DFT results

Compound & Symmetry & Case & Functional & Mean atomic volume [Å3/atom] \\
\hline
B19 MoRh & - & - & MS-PBEl & 14.4 \\
rhombohedral BiSbAs2 & R3m, No. 160 & -1% uniaxial strain along [1-100] & rVV10 & 29.9 \\
MgAuZn2 & I4/mmm & - & HSE12 & 16.0 \\
tetragonal Sr2ZnS2F2 & P-4m2, No. 115 & - & mBEEF & 19.6 \\
monoclinic In2Ga2AsP3 & C2, No. 5 & - & LDA & 22.8 \\
tetragonal LiZn2GaAl & I-4m2, No. 119 & - & PET-MAD-S 1.6 (machine-learned potential) & 17.2 \\
monoclinic Al4Se3STe2 & C2, No. 5 & - & r2SCAN+SOC & 26.0 \\
monoclinic ZrTi2O6 & Cm, No. 8 & at 2.5 GPa & HSE06 & 11.3 \\